Computed values

We ran MS-PBEl on InAg6Ga (P4/mmm) (remark: doubtful) and found that its index of refraction at 589 nm is 0.717 and its extinction coefficient κ (λ = 193 nm) is 1.522.